Task: estimate the r2SCAN+rVV10 result for an N atom (in C2H6N; bonded to 2 C, and to 2 Mo of the surface) of reacted W(NtBu)2(NMe2)2 (split into C10H24N3W (on Mo) and C2H6N (on Mo)) on bare Mo(110) (coverage 0.65 per nm²) (remark: other products may be lower).
Answer: bond length d(N-C) 1.47 Å, shortest N–Mo_surf bond distance 2.20 Å, d_max(N–Mo) to the surface 2.21 Å and height above the topmost non-hydrogen atom of the adsorbate-free surface 1.8 Å

Q: What does r2SCAN+rVV10 give for an N atom (bonded to 2 C and Al; accepting an H bond from O; one of 3 alike) of intact adsorbed Al(NEt2)3 on α-cristobalite SiO₂(101) with 4.9 Q³ silanols/nm² (coverage 0.61 × 10¹⁴ cm⁻²) (remark: at best metastable, as a reacted form is lower)?
A: The bond length d(N-C) is 1.48 Å, the bond length d(N-Al) is 1.86 Å, the H-bond distance as acceptor, measured to the H on the donor O is 1.86 Å and the height above the topmost non-hydrogen atom of the adsorbate-free surface is 1.8 Å.

Q: What does r2SCAN+rVV10 give for an N atom (bonded to 2 C and Hf, and to Si of the surface) of intact adsorbed Hf(NMe2)4 on amorphous Si₃N₄ terminated with 4.3 F and 4.3 NH per nm² (coverage 0.86 × 10¹⁴ cm⁻²) (remark: one small patch, and a learned potential made the glass; the surface is metastable, as it has a lower form)?
A: The bond length d(N-C) is 1.48 Å, the bond length d(N-Hf) is 2.31 Å, the N–Si bond length to the surface is 1.96 Å and the height above the topmost non-hydrogen atom of the adsorbate-free surface is 0.3 Å.

Task: estimate the r2SCAN+rVV10 result for an N atom (in C9H17HfN2; bonded to 2 C and Hf; one of 2 alike) of reacted HfCp(NMe2)3 (split into C9H17FHfN2 (with F from the slab, with no bond to the surface) and C2H6N (on Si)) on Si(100)-(2×1) with two F atoms per dimer, one at each end (coverage 0.85 × 10¹⁴ cm⁻²) (remark: other products may be lower).
Answer: bond length d(N-C) 1.45 Å, bond length d(N-Hf) 2.04 Å and height above the topmost non-hydrogen atom of the adsorbate-free surface 3.7 Å

Q: What does r2SCAN give for As on Si's site next to interstitial N in 4H-SiC (space group P63mc) (4H polytype, charge 0, C1 symmetry)?
A: The nitrogen–carbon bond distance in the defect center is 1.417 Å and the net integrated spin magnetization is 0 μ_B.

Q: What does r2SCAN give for a defect pair of C at the O position and N at the O position in α-Al₂O₃ (space group R3̄c) (q = +1, point group C1) (remark: the ground state's spin is unsure)?
A: The nitrogen–carbon bond distance in the defect center is 1.383 Å and the net integrated spin magnetization is 2 μ_B.

Q: What does r2SCAN+rVV10 give for an N atom (bonded to 2 C and Mo) of intact adsorbed Mo(NtBu)2(NMe2)2 on clean Ru(0001) (coverage 0.63 × 10¹⁴ cm⁻²) (remark: partly dissociated, with a bond stretched by over 18%)?
A: The bond length d(N-C) is 1.45 Å, the bond length d(N-Mo) is 2.00 Å and the height above the topmost non-hydrogen atom of the adsorbate-free surface is 3.5 Å.

Q: What does r2SCAN+rVV10 give for an N atom (in C6H18N3Ti; bonded to 2 C and Ti; one of 2 alike) of the adsorbed product of the step Ti(NMe2)4 → Ti(NMe2)3* + NMe2* on bare GaAs (110) substrate (coverage 0.74 × 10¹⁴ cm⁻²) (remark: the product may have lower forms)?
A: The bond length d(N-C) is 1.45 Å, the bond length d(N-Ti) is 1.88 Å and the height above the topmost non-hydrogen atom of the adsorbate-free surface is 2.9 Å.